Calculated properties

Task: estimate the r2SCAN+rVV10 result for isopropoxodimethylaluminium adsorbed on bare (110) face of molybdenum (1.12 nm² cell).
Answer: d_min(Al_molecule–Mo_surface) 2.70 Å, d_min(O_molecule–Mo_surface) 2.21 Å, d_min(C_molecule–Mo_surface) 2.50 Å, maximum fractional increase in the molecule's Al-O bond length upon adsorption 11 % and net Bader charge on the adsorbed molecule -0.39 e